{"compound": "otherwise adsorbate-free Si0.75Ge0.25(001)-2×1", "system": "reaction H* + H* → H2(g) (recombinative desorption) at the two atoms of one dimer (Si-H and Si-H), 2.41 nm² cell", "method": "r2SCAN+rVV10", "remark": "one random arrangement of the alloy", "d(H–H) at the TS (bond formed) [Å]": 0.98, "transition-state interatomic distance of the Si–H bond broken in the reaction, smaller of two values [Å]": 1.67, "TS bond length of the longer of the two Si–H bonds that are cleaved [Å]": 2.04, "minimum possible magnitude of the imaginary frequency at the saddle point [cm-1]": 888}
{"compound": "otherwise H-passivated Si(001)-2×1 surface with non-rebonded SB steps", "system": "reaction AsH2* + H* → AsH* + H2(g) (elimination from an adsorbed fragment; the group's H leaves with the other site's H, and its As atom bonds to that site) at two neighbouring atoms of a step's edge (Si-AsH2 and Si-H), 4.73 nm² cell", "method": "r2SCAN+rVV10", "d(H–H) at the TS (bond formed) [Å]": 0.78, "d(As–Si) at the TS (bond formed) [Å]": 4.70, "d(As–H) at the TS (bond cleaved) [Å]": 2.44, "d(Si–H) at the TS (bond cleaved) [Å]": 2.33, "minimum possible magnitude of the imaginary frequency at the saddle point [cm-1]": 115}
{"compound": "Ge(001) 2×1 surface without co-adsorbates", "system": "reaction H* + H* → H2(g) (recombinative desorption) at the two atoms of one dimer (Ge-H and Ge-H), 2.56 nm² cell", "method": "r2SCAN+rVV10", "remark": "other bonds change too; the surface rearranged as it relaxed", "d(H–H) at the TS (bond formed) [Å]": 1.10, "transition-state interatomic distance of the Ge–H bond broken in the reaction, smaller of two values [Å]": 1.69, "TS bond length of the longer of the two Ge–H bonds that are cleaved [Å]": 1.96, "minimum possible magnitude of the imaginary frequency at the saddle point [cm-1]": 1165}
{"compound": "otherwise clean pseudomorphic Si0.5Ge0.5(001)-2×1 on Si (−2.0% in-plane strain)", "system": "reaction H* + H* → H2(g) (recombinative desorption) at the two atoms of one dimer (Si-H and Si-H), 2.36 nm² cell", "method": "r2SCAN+rVV10", "remark": "one random arrangement of the alloy", "d(H–H) at the TS (bond formed) [Å]": 1.00, "transition-state interatomic distance of the Si–H bond broken in the reaction, smaller of two values [Å]": 1.66, "TS bond length of the longer of the two Si–H bonds that are cleaved [Å]": 2.02, "minimum possible magnitude of the imaginary frequency at the saddle point [cm-1]": 942}
{"compound": "methylated a-SiO2 (SiOCH model) with 2.8 Si-CH3 and 1.4 OH per nm²", "system": "reaction O-H* + AlH3(NMe3) → O-AlH2(NMe3)* + H2 (AlH3(NMe3) = trihydrido(trimethylamine)aluminium), 1.45 nm² cell", "method": "r2SCAN+rVV10", "remark": "one patch of a glass that a learned potential made; the slab may have a lower form", "H-H separation at the saddle point (bond formed in the reaction) [Å]": 1.09, "d_TS(Al–O) of the bond formed in the reaction [Å]": 2.02, "d_TS(O–H) of the bond cleaved in the reaction [Å]": 1.17, "d_TS(Al–H) of the bond cleaved in the reaction [Å]": 1.77, "lower bound on the saddle-point imaginary frequency [cm-1]": 860, "zero-point correction to the TS energy referenced to the separated reactants [eV]": -0.03}
{"compound": "hydrogen-terminated GaN(0001) surface", "system": "reaction H* + H* → H2(g) (recombinative desorption) at two neighbouring top atoms (Ga-H and Ga-H), H on three top atoms in four, 1.05 nm² cell", "method": "r2SCAN+rVV10", "d(H–H) at the TS (bond formed) [Å]": 0.78, "transition-state interatomic distance of the Ga–H bond broken in the reaction, smaller of two values [Å]": 2.40, "TS bond length of the longer of the two Ga–H bonds that are cleaved [Å]": 2.41, "minimum possible magnitude of the imaginary frequency at the saddle point [cm-1]": 400}
{"compound": "H:GaP(001)-2×2", "system": "reaction SiH4(g) + H* → SiH3* + H2(g) (exchange with a surface group; the molecule's H atom bonds to the surface group's H atom, and the rest of the molecule stays on the surface) at a surface P atom, one H on each dimer, 1.18 nm² cell", "method": "r2SCAN+rVV10", "d(H–H) at the TS (bond formed) [Å]": 0.91, "d(Si–H) at the TS (bond cleaved) [Å]": 1.84, "d(P–H) at the TS (bond cleaved) [Å]": 1.89, "minimum possible magnitude of the imaginary frequency at the saddle point [cm-1]": 538}
{"compound": "bare NiSi(010), in the setting Pnma, whose b is the shortest axis", "system": "reaction H2 → H* + H*, 1.13 nm² cell", "method": "r2SCAN+rVV10", "remark": "the slab has a lower form", "H-H distance at the transition state, for a bond that the reaction breaks [Å]": 1.44, "lower bound on the saddle-point imaginary frequency [cm-1]": 789, "zero-point correction to the TS energy referenced to the separated reactants [eV]": 0.03}
{"compound": "otherwise bare InP(001)(2×4) mixed-dimer surface", "system": "reaction H* + H* → H2(g) (recombinative desorption) at the two atoms of one dimer (In-H and P-H), 2.77 nm² cell", "method": "r2SCAN+rVV10", "d(H–H) at the TS (bond formed) [Å]": 1.13, "d(In–H) at the TS (bond cleaved) [Å]": 1.92, "d(P–H) at the TS (bond cleaved) [Å]": 1.68, "minimum possible magnitude of the imaginary frequency at the saddle point [cm-1]": 1225}
{"compound": "H-covered Ge(001) with 2×1 reconstruction, in which the first atom is dimerized with one B atom", "system": "reaction H* + H* → H2(g) (recombinative desorption) at neighbouring atoms of two dimers in one row (Ge-H and Ge-H), no H on B, 2.56 nm² cell", "method": "r2SCAN+rVV10", "d(H–H) at the TS (bond formed) [Å]": 0.96, "transition-state interatomic distance of the Ge–H bond broken in the reaction, smaller of two values [Å]": 1.90, "TS bond length of the longer of the two Ge–H bonds that are cleaved [Å]": 1.92, "minimum possible magnitude of the imaginary frequency at the saddle point [cm-1]": 399}
{"compound": "otherwise bare Ge(001)-2×1 with one Sb atom paired with the first atom in its dimer", "system": "reaction H* + H* → H2(g) (recombinative desorption) at neighbouring atoms of two dimers in one row (Ge-H and Ge-H), 2.56 nm² cell", "method": "r2SCAN+rVV10", "d(H–H) at the TS (bond formed) [Å]": 0.95, "transition-state interatomic distance of the Ge–H bond broken in the reaction, smaller of two values [Å]": 1.92, "TS bond length of the longer of the two Ge–H bonds that are cleaved [Å]": 1.93, "minimum possible magnitude of the imaginary frequency at the saddle point [cm-1]": 272}
{"compound": "amorphous Si3N4 with 4.3×10¹⁴ cm⁻² NH2 and 4.3×10¹⁴ cm⁻² NH", "system": "reaction N-H* + Ge2H6 → N-GeH2(GeH3)* + H2, 1.16 nm² cell", "method": "r2SCAN+rVV10", "remark": "one patch of a glass that a learned potential made; the slab has a lower form", "H-H separation at the saddle point (bond formed in the reaction) [Å]": 1.76, "d_TS(Ge–N) of the bond formed in the reaction [Å]": 1.95, "d_TS(N–H) of the bond cleaved in the reaction [Å]": 1.03, "d_TS(Ge–H) of the bond cleaved in the reaction [Å]": 2.26, "lower bound on the saddle-point imaginary frequency [cm-1]": 226}
{"compound": "amorphous Al2O3 surface with an OH density of 7.2 nm⁻²", "system": "reaction O-H* + PH2(tBu) → O-PH(tBu)* + H2 (PH2(tBu) = (tert-butyl)phosphine), 1.11 nm² cell", "method": "r2SCAN+rVV10", "remark": "one patch of a glass that a learned potential made; the slab has a lower form", "H-H separation at the saddle point (bond formed in the reaction) [Å]": 1.22, "d_TS(P–O) of the bond formed in the reaction [Å]": 1.80, "d_TS(O–H) of the bond cleaved in the reaction [Å]": 1.09, "d_TS(P–H) of the bond cleaved in the reaction [Å]": 1.80, "lower bound on the saddle-point imaginary frequency [cm-1]": 1025, "zero-point correction to the TS energy referenced to the separated reactants [eV]": -0.09}
{"compound": "W(110), with half a layer of O in threefold hollows (2×1)", "system": "reaction H2 → H* + H* (on the surface's metal atoms), 1.13 nm² cell", "method": "r2SCAN+rVV10", "H-H distance at the transition state, for a bond that the reaction breaks [Å]": 0.76, "lower bound on the saddle-point imaginary frequency [cm-1]": 266}